{"compound": "orthorhombic gallium vanadate", "space_group": "Cmmm", "method": "LAK", "direction-averaged hole mass mh (harmonic mean) [m_0]": 1.825}
{"compound": "ScCu3In2O6", "space_group": "C2/m", "system": "+1.5% uniaxial strain along [010]", "method": "PBEsol+U", "remark": "doubtful", "direction-averaged hole mass mh (harmonic mean) [m_0]": 2.666}